Compound, System, Functional, Remark, Segregation energy from a substitutional site in bulk Ir (negative if bound) [eV]
Si at the Σ3 (112)[1-10] symmetric tilt grain boundary in fcc Ir, "substituting for Ir 1.4 Å from the boundary plane, one solute atom per 0.72 nm²", r²SCAN, this method missed its lab check, -0.50